First-principles data

orthorhombic Ca1 S2 Zn1 (No. 31)
functional: r²SCAN+rVV10, harmonic
one-dimensional root-mean-square displacement of zinc at 298 K from r2SCAN: 0.113 Å

Zn4Ta2O9 (P-3c1), element: Zn
functional: r²SCAN, harmonic
one-dimensional root-mean-square displacement of zinc at 298 K from r2SCAN: 0.088 Å

orthorhombic Mg1 S2 Zn1 (No. 31)
functional: r²SCAN+rVV10, harmonic
one-dimensional root-mean-square displacement of zinc at 298 K from r2SCAN: 0.108 Å

La3ZnSi2 (Cmcm), element: Zn
functional: r²SCAN+rVV10, harmonic
one-dimensional root-mean-square displacement of zinc at 298 K from r2SCAN: 0.102 Å

monoclinic Ag2 S2 Se2 Si1 Zn1 (No. 5), element: Zn
functional: r²SCAN, harmonic
one-dimensional root-mean-square displacement of zinc at 298 K from r2SCAN: 0.133 Å